DFT results

Formula	Space group	Theory	Result
Al4PAs2Sb	R3m, #160	PBEsol	electron effective mass m* 0.33 m_0
silver aluminium oxide (AgAlO2)	P3m1, #156	RPA@r2SCAN	E_f -2.16 eV atom⁻¹